DFT results

gas-phase reaction Y(MeCp)3 + H2O → Y(MeCp)2(OH) + MeCpH / ωB97M(2)//PBE0-D3(BJ) (remark: not checked against measurements; the saddle lies below the separated products; the barrier from the reactants' complex may be much higher) / single-step enthalpy of the transition state relative to separated reactants at 298 K 13.3 kJ mol⁻¹
amorphous HfO2 with 6.7 OH/nm², reaction O-H* + Hf(MeCp)2Me(OMe) → O-Hf(MeCp)2(OMe)* + CH4 (Hf(MeCp)2Me(OMe) = methoxo(methyl)bis(methylcyclopentadienyl)hafnium), lateral cell area: 1.19 nm² / r2SCAN+rVV10 (remark: this method missed its lab check on barriers; a lower path may exist; one patch of a glass that a learned potential made) / E_TS − E_IS, with the adsorbed state as initial state (IS) 0.93 eV / E_TS relative to the separated reactants -0.62 eV
OH-terminated m-ZrO2(-111) (4.5 bridging OH nm⁻²), Zr atom (in C5H6OZr; bonded to O and 5 C, and to 3 O of the surface) of the adsorbed product of the step (O)2Zr(C5H5)(NMe2)* + H2O → (O)2Zr(C5H5)(OH)* + HNMe2 (earlier: ZrCp(NMe2)3 binds at O-H and loses NMe2 as HNMe2, then the grafted group loses NMe2 as HNMe2 to another O-H), θ = 0.75 nm⁻² / HSE06 ΔSCF on r2SCAN+rVV10 geometries (remark: its lab check passed, but had no case like this; its calibration, in a metal, may not carry over; the product may have lower forms; less sure for a transition metal in a compound) / BE(Zr 3d5/2) relative to E_vac of the surface prior to adsorption (single-line experimental calibration) 185.80 eV
bare amorphous InGaZnO4, Al atom (bonded to O and 2 C, and to O of the surface) of intact adsorbed AlMe2(OiPr), coverage 0.86 per nm² / PBEsol ΔSCF on r2SCAN+rVV10 geometries (remark: its lab check passed, but had no case like this; one small patch, and a learned potential made the glass; its calibration, in a metal, may not carry over) / BE(Al 2p3/2) relative to E_vac of the surface prior to adsorption (single-line experimental calibration) 78.43 eV
dissociative ionization of gaseous MgClBr into MgBr + Cl⁺ + 2 e⁻ by electron impact / r2SCAN-D4//ωB97X-D3(BJ) (remark: not checked against measurements) / thermochemical threshold at 0 K 17.69 eV
α-BeO, oxygen divacancy, global-minimum configuration found for each charge state / HSE (remark: not checked against measurements) / lowest principal elastic dipole moment at charge 0 (positive sign: defect expands the lattice) -5.7 eV / intermediate eigenvalue of the elastic dipole tensor in charge state 0 (positive for lattice expansion) -5.1 eV / elastic dipole tensor, max. principal value (q = 0, > 0 for expansion) -5.1 eV
Al in Fm-3m, rhodium on the aluminum sublattice at the γ_us configuration for (111) slip by 1/6[11-2] / PBEsol on r2SCAN geometries (remark: not checked against measurements) / E_seg at the site nearest the fault plane, negative for binding 0.059 eV / ΔE_seg (most favorable site near the fault, negative = segregation favored) -0.049 eV
gas-phase ion-pair formation e⁻ + WCp(CO)(NO) → W(CO)(NO)⁺ + Cp⁻ + e⁻ / r2SCAN-D4//ωB97X-D3(BJ) (remark: not checked against measurements; the double hybrid and the other functionals disagree; a ground state's spin is unsure) / thermochemical threshold at 0 K 10.67 eV
amorphous HfO2 on amorphous Al2O3, Al atom (bonded to 5 O at 1.81 to 1.98 Å; 5.6 Å into the amorphous Al2O3 from the interface) in a stack / HSE06 ΔSCF (remark: atoms' shifts narrowly missed their lab check; one small model of the interface; the frozen core made Al's shifts 12% off in test molecules) / Al 2p core-electron binding energy shift (ΔCEBE), with the a-Al2O3 interior average set to zero -0.12 eV
one Ba interstitial in carbon-doped oxide (SiCOH) with one in four bridges being CH2, ensemble mean over amorphous models, lowest-energy site in each / HSE06 on r2SCAN geometries (remark: not checked against measurements; the glass is a bond-switching model) / trap level E_t − E_v (2+/0) 3.92 eV
amorphous Ga-Zn oxide (Ga:Zn = 5:1), Ga atom (bonded to 4 O; 3.86 Å from the defect) at an O vacancy holding one H (charge +1; as H on metal; the missing O was bonded to 3 Ga; nearest metals Ga at 1.8 Å, Ga at 2.0 Å, Ga at 2.0 Å, Zn at 3.2 Å and Ga at 3.4 Å) / r²SCAN (remark: not checked against measurements; a learned potential made the glass; includes a lasting rearrangement of the glass; without the cell's charged background, about 0.2 eV higher per unit of positive charge; with the core hole its sign may differ) / initial-state ΔBE(Ga 1s) vs. the Ga mean in the defect-free film -0.32 eV / Ga 1s BE shift (initial state only, same atom, defective minus pristine) 0.03 eV
the reaction Rh(CH2CHCH)(CO)2* → Rh(CO)2* + CH2CHCH* on Rh(211) / r2SCAN+rVV10//rev-vdW-DF2 (remark: this method puts whole depositions too far uphill; the slab's lower magnetic state isn't used) / ΔE_r (each adsorbed species calculated separately) -0.12 eV
Mg_Ni defect 0.2 Å beneath the Al/Ni-terminated (110) surface of NiAl, Mg moves off-site on relaxation / BEEF-vdW on rescaled rev-vdW-DF2 geometries (remark: the same calculation in rev-vdW-DF2 missed its lab check on pure metals) / E_sub (Mg from Mg(s), Ni to FM Ni(s)) 0.47 eV / solute segregation energy (zero at the corresponding site 4.2 Å deep, negative where this site is more stable) -1.60 eV
GaN in P63mc, wurtzite structure, in shear on (10-10) along [-12-10], other stresses relaxed / HSE06 on r2SCAN geometries (remark: the same calculation in r2SCAN missed its lab check) / estimated ideal shear strength (ISS) at the peak strain from r2SCAN 21.0 GPa
zinc-blende GaP in F-43m, interstitial P, charge 0, spin 1/2, about Cs symmetry, nucleus: P with 4 Ga at 2.36 to 2.39 Å, 3.12 Å from the atom with the most spin, mean of 2 alike / DD-PBE0 on HSE06 geometries / local spin population from Voronoi analysis 0.024 electrons
Al2Cu in I4/mcm, isolated 1.1 nm thick (100) slab, atomic layers: 11, termination: Al on both faces, as-cut spacing to next Al layer: 1.09 Å, temperature: 300 K, transport direction: [010] / PBEsol on rescaled r2SCAN geometries (remark: not checked against measurements) / ballistic conductance per width G/W at -0.2 eV relative to the Fermi level 12.3 G₀/nm / ballistic conductance per width G/W at -0.1 eV relative to the Fermi level 12.4 G₀/nm / ballistic conductance per width G/W at +0.1 eV relative to the Fermi level 13.1 G₀/nm / ballistic conductance per width G/W at +0.2 eV relative to the Fermi level 13.4 G₀/nm
4H-SiC in P63mc, Mo on C's site, 4H polytype, hexagonal (h) C site, charge +2, Mo relaxed off the site, like an interstitial beside a vacancy, no free-carrier scattering, 1e20 defects/cm³ / PBEsol (partly with r2SCAN force constants) + T-matrix and Boltzmann transport (remark: the same calculation in r2SCAN missed its lab check on dopants that give free carriers; the defect's scattering is probably a little low; from a small supercell, whose images affect the defect strongly) / mean defect scattering rate of 2 THz phonons 2.6 ns⁻¹ / mean defect scattering rate of 3 THz phonons 280 ns⁻¹ / mean defect scattering rate of 4 THz phonons 48 ns⁻¹ / mean defect scattering rate of 6 THz phonons 230 ns⁻¹ / mean defect scattering rate of 8 THz phonons 220 ns⁻¹ / mean defect scattering rate of 12 THz phonons 200 ns⁻¹
symmetric [1-10] tilt grain boundary on the (112) plane of C11b MoSi2 containing Co in place of Mo, GB solute coverage = 4.89 atoms nm⁻² / r2SCAN + Landauer transport (remark: this method missed its lab check on pure metals' clean boundaries; the functionals differ widely on the added resistance; may not be converged; sensitive to the cell, as the crystal has few channels) / increase in resistance-area product over the clean boundary 1.1 fΩ m² / resistance-area product 16.0 fΩ m² / average electron reflection coefficient 67.5 % / conductance per area from the Landauer formula 0.04230 ×10¹⁵ S/m²
host-network oxygen near the interface of a-InGaZn4O7 covered by a-HfO2, 0.9 Å into the amorphous InGaZn4O7 from interface 2, total charge +1, reaction: O-H → H on another O, sought towards the channel's middle / HSE06 + transition-state theory with a kT/h prefactor (remark: one path at one site in one model; not checked against measurements) / log10 of the ZPE-corrected forward rate constant in s⁻¹ at 125 °C 10.9 / log10 of the ZPE-corrected forward rate constant in s⁻¹ at 400 °C 11.9 / log10 k_r (s⁻¹, ZPE-corrected, T = 125 °C) 8.2 / log10 k_r (s⁻¹, ZPE-corrected, T = 400 °C) 10.4
amorphous SiO2 with one OH group to six Si (modelled as Si36O75H6), one H2 molecule, at one cell's lowest site, centred 2.94 Å from the nearest atom of the undisturbed glass, closest contact H to O 2.71 Å / rev-vdW-DF2 on r2SCAN+rVV10 geometries (remark: not checked against measurements; the glass is a bond-switching model) / incorporation energy relative to the isolated gas species (negative if bound) -0.12 eV
gas-phase reaction Nb(OiPr)5 + H2O → Nb(OH)(OiPr)4 + iPrOH / ωB97M-V//PBE0-D3(BJ) (remark: not checked against measurements; the saddle lies below the separated products; the reactants first form a complex; the barrier from the reactants' complex may be much higher) / single-step enthalpy of the transition state relative to separated reactants at 298 K -20.8 kJ mol⁻¹ / single-step Gibbs energy of the transition state relative to separated reactants at 298 K and 1 bar 31 kJ mol⁻¹ / single-step Gibbs energy of the transition state relative to separated reactants at 500 K and 1 bar 66 kJ mol⁻¹ / single-step Gibbs energy of the transition state relative to separated reactants at 700 K and 1 bar 101 kJ mol⁻¹
the reaction Ru(CH2CHCHCH2)(PhEt)* → Ru(CH2CHCHCH2)* + PhEt* on Ru(10-15), PhEt: ethylbenzene / harmonic transition-state theory on optB88-vdW//rev-vdW-DF2 (remark: the same calculation in rev-vdW-DF2 missed its lab check on barriers; the path may rise further; only an estimate, as no saddle converged) / decadic logarithm of the forward rate coefficient in s⁻¹ at 200 °C 11.4 / decadic logarithm of the forward rate coefficient in s⁻¹ at 300 °C 11.6 / decadic logarithm of the forward rate coefficient in s⁻¹ at 400 °C 11.7 / log10 k_b (s⁻¹ per site, unit coverages) at 300 °C -1.1 / log₁₀ of the surface reaction probability per collision from the gas phase at 300 °C 0.0
isolated S⁰–Sb⁰ atom pair, lowest-energy electronic solution found, classical scattering integral over the repulsive part of the pair potential, energy as E_CM / scalar-relativistic r2SCAN (remark: not checked against measurements) / σ_m at 100 eV 4.32 Å² / σ_m at 300 eV 2.56 Å² / σ_m at 1000 eV 1.33 Å² / σ_m at 3000 eV 0.638 Å²
S monomer on bare TiN(100) / transition-state theory on RPBE with r2SCAN+rVV10's prefactor (remark: the same calculation in r2SCAN+rVV10 missed its lab check on barriers; the program warned about an electronic state) / surface-diffusion hop rate per path, lowest-barrier direction, 25 °C 660000 s⁻¹ / surface-diffusion hop rate per path, lowest-barrier direction, 100 °C 1.3e+07 s⁻¹ / surface-diffusion hop rate per path, lowest-barrier direction, 250 °C 4e+08 s⁻¹ / surface-diffusion hop rate per path, lowest-barrier direction, 400 °C 2.7e+09 s⁻¹